Q: What does hybrid DFT (HSE06) give for a sheet of VSe2?
A: The max. atomic spin moment m_s is 1.390 μB.